Simulation summary

r²SCAN predicts that a Ga atom (neighbours O at 1.88, 1.90 and 1.90 Å; H at 1.53 Å; nearest metal Ga at 3.20 Å; 1.53 Å from the defect) at an O vacancy holding one H (charge -1; as H on metal; the missing O was bonded to 1 In, 1 Ga and 1 Zn; nearest metals In at 1.9 Å, Ga at 2.1 Å, Zn at 2.1 Å, Ga at 2.8 Å and Ga at 3.2 Å) in non-crystalline InGaZnO4 (remark: such values missed their lab check; a learned potential made the glass; it may ionize in a larger cell; metals trap two of the electrons, and in HSE06 such forms are almost never as stable as charge +1) has a nuclear quadrupole coupling constant C_Q of ⁷¹Ga of -34.1 MHz and an asymmetry parameter η of the electric field gradient tensor of 0.24.
HSE06 on r2SCAN geometries predicts that a Ga atom (bonded to 4 O; 2.91 Å from the defect) at an O vacancy holding one H (charge +1; as H on metal; the missing O was bonded to 1 In and 3 Ga; nearest metals Ga at 2.0 Å, In at 2.3 Å, Ga at 2.4 Å, Ga at 2.9 Å and In at 3.6 Å) in amorphous In-Ga-O with In:Ga = 1:5 (remark: such values missed their lab check; a learned potential made the glass) has a nuclear quadrupole coupling constant C_Q of ⁷¹Ga of 13.5 MHz.
HSE06 on r2SCAN geometries gives a Ga atom (bonded to 5 O at 1.81 to 2.11 Å) in amorphous Ga2O3 (defect-free, quenched sample 1) (remark: such values missed their lab check; a learned potential made the glass) a nuclear quadrupole coupling constant C_Q of ⁷¹Ga of 22.4 MHz.
LAK on r2SCAN geometries predicts that a Ga atom (bonded to 4 O; 3.74 Å from the defect) at interstitial H (charge -1; as H on metal; nearest metals Zn at 1.6 Å, In at 1.8 Å, In at 3.2 Å, In at 3.4 Å and Ga at 3.5 Å) in amorphous In-Ga-Zn oxide (In:Ga:Zn = 2:1:1) (remark: such values missed their lab check; a learned potential made the glass; usually not the lowest form at this charge; includes a lasting rearrangement of the glass) has a nuclear quadrupole coupling constant C_Q of ⁷¹Ga of -15.6 MHz.
HSE06 on r2SCAN geometries predicts that a Ga atom (bonded to 5 O; 3.64 Å from the defect) at an O vacancy holding two H (charge +2; as one H on metal and a hydroxyl; the missing O was bonded to 1 Ga and 3 Zn; nearest metals Ga at 1.7 Å, Zn at 2.1 Å, Zn at 2.2 Å, Zn at 2.7 Å and Ga at 3.0 Å) in amorphous In-Ga-Zn oxide (In:Ga:Zn = 1:3:2) (remark: such values missed their lab check; a learned potential made the glass; includes a lasting rearrangement of the glass) has a nuclear quadrupole coupling constant C_Q of ⁷¹Ga of 32.2 MHz.
r²SCAN gives a Ga atom (bonded to 4 O at 1.83 to 1.87 Å) in amorphous In-Ga-O with In:Ga = 1:1 (sample 4, generated by quenching, no defect introduced) (remark: such values missed their lab check; a learned potential made the glass) a nuclear quadrupole coupling constant C_Q of ⁷¹Ga of 9.0 MHz and an asymmetry parameter η of the electric field gradient tensor of 0.82.